{"formula": "Ga₃P₂As", "sg": "P3m1, no. 156", "case": "+1.5% [0001] uniaxial strain", "xc": "LDA", "mean atomic volume [A^3/atom]": 20.6}
{"formula": "W₂NbSi₆", "sg": "C222, no. 21", "xc": "PET-MAD-S 1.6 (machine-learned potential)", "mean atomic volume [A^3/atom]": 13.6}